Calculated properties

Calculations on gaseous GeMe2(CF3) (name: dimethyl(trifluoromethyl)germanium) with G0W0@ωB97X-D3(BJ)//ωB97X-D3(BJ) (remark: not checked against measurements) yield an IE of occupied level 1, numbered from the top with degenerate levels merged of 8.6 eV, an IE of occupied level 2, numbered from the top with degenerate levels merged of 11.2 eV, an IE of occupied level 3, numbered from the top with degenerate levels merged of 11.3 eV, an IE of occupied level 4, numbered from the top with degenerate levels merged of 11.5 eV, an IE of occupied level 5, numbered from the top with degenerate levels merged of 11.6 eV and an IE of occupied level 6, numbered from the top with degenerate levels merged of 14.6 eV.

With G0W0@ωB97X-D3(BJ)//ωB97X-D3(BJ), we obtain for gaseous TiHCl3 (name: trichlorohydridotitanium) (remark: not checked against measurements) an IE of occupied level 1, numbered from the top with degenerate levels merged of 12.1 eV, an IE of occupied level 2, numbered from the top with degenerate levels merged of 12.1 eV, an IE of occupied level 3, numbered from the top with degenerate levels merged of 12.6 eV, an IE of occupied level 4, numbered from the top with degenerate levels merged of 12.8 eV, an IE of occupied level 5, numbered from the top with degenerate levels merged of 13.1 eV and an IE of occupied level 6, numbered from the top with degenerate levels merged of 13.6 eV.

With G0W0@ωB97X-D3(BJ)//ωB97X-D3(BJ), we obtain for gaseous GeHMeCl (name: chlorohydrido(methyl)germanium) (remark: not checked against measurements) an IE of occupied level 1, numbered from the top with degenerate levels merged of 8.6 eV, an IE of occupied level 2, numbered from the top with degenerate levels merged of 11.1 eV, an IE of occupied level 3, numbered from the top with degenerate levels merged of 11.7 eV, an IE of occupied level 4, numbered from the top with degenerate levels merged of 12.0 eV, an IE of occupied level 5, numbered from the top with degenerate levels merged of 12.4 eV and an IE of occupied level 6, numbered from the top with degenerate levels merged of 12.6 eV.

With G0W0@ωB97X-D3(BJ)//ωB97X-D3(BJ), we obtain for gaseous IrO2 (name: iridium dioxide) (remark: not checked against measurements) an IE of occupied level 1, numbered from the top with degenerate levels merged of 10.8 eV, an IE of occupied level 2, numbered from the top with degenerate levels merged of 11.2 eV, an IE of occupied level 3, numbered from the top with degenerate levels merged of 11.9 eV, an IE of occupied level 4, numbered from the top with degenerate levels merged of 12.6 eV, an IE of occupied level 5, numbered from the top with degenerate levels merged of 12.8 eV and an IE of occupied level 6, numbered from the top with degenerate levels merged of 15.7 eV.

With G0W0@ωB97X-D3(BJ)//ωB97X-D3(BJ), we obtain for gaseous In(CH2Ph)Cl2 (name: (benzyl)dichloroindium) an IE of occupied level 1, numbered from the top with degenerate levels merged of 8.8 eV.

Calculations on gaseous In(SiCl3)Cl2 (name: dichloro(trichlorosilyl)indium) with G0W0@ωB97X-D3(BJ)//ωB97X-D3(BJ) yield an IE of occupied level 1, numbered from the top with degenerate levels merged of 10.6 eV.

Calculations on gaseous ScF (name: scandium monofluoride) with G0W0@ωB97X-D3(BJ)//ωB97X-D3(BJ) (remark: not checked against measurements; spin-contaminated) yield an IE of occupied level 1, numbered from the top with degenerate levels merged of 6.7 eV, an IE of occupied level 2, numbered from the top with degenerate levels merged of 14.2 eV, an IE of occupied level 3, numbered from the top with degenerate levels merged of 14.6 eV, an IE of occupied level 4, numbered from the top with degenerate levels merged of 34.4 eV and an IE of occupied level 5, numbered from the top with degenerate levels merged of 39.9 eV.

With G0W0@ωB97X-D3(BJ)//ωB97X-D3(BJ), we obtain for gaseous PCl2(hmds) (name: (bis(trimethylsilyl)amino)dichlorophosphine) an IE of occupied level 1, numbered from the top with degenerate levels merged of 9.3 eV, an IE of occupied level 2, numbered from the top with degenerate levels merged of 9.8 eV, an IE of occupied level 3, numbered from the top with degenerate levels merged of 11.0 eV, an IE of occupied level 4, numbered from the top with degenerate levels merged of 11.1 eV, an IE of occupied level 5, numbered from the top with degenerate levels merged of 11.2 eV and an IE of occupied level 6, numbered from the top with degenerate levels merged of 11.6 eV.

With G0W0@ωB97X-D3(BJ)//ωB97X-D3(BJ), we obtain for gaseous InMe (name: methylindium) an IE of occupied level 1, numbered from the top with degenerate levels merged of 7.5 eV.

With G0W0@ωB97X-D3(BJ)//ωB97X-D3(BJ), we obtain for gaseous In(SiH3) (name: (silyl)indium) an IE of occupied level 1, numbered from the top with degenerate levels merged of 7.5 eV.

With G0W0@ωB97X-D3(BJ)//ωB97X-D3(BJ), we obtain for gaseous SnMeCl (name: chloro(methyl)tin) an IE of occupied level 1, numbered from the top with degenerate levels merged of 8.9 eV.

Calculations on gaseous SeOF4 (name: tetrafluorooxoselenium) with G0W0@ωB97X-D3(BJ)//ωB97X-D3(BJ) yield an IE of occupied level 1, numbered from the top with degenerate levels merged of 13.5 eV, an IE of occupied level 2, numbered from the top with degenerate levels merged of 14.1 eV, an IE of occupied level 3, numbered from the top with degenerate levels merged of 15.9 eV, an IE of occupied level 4, numbered from the top with degenerate levels merged of 16.0 eV, an IE of occupied level 5, numbered from the top with degenerate levels merged of 16.5 eV and an IE of occupied level 6, numbered from the top with degenerate levels merged of 17.8 eV.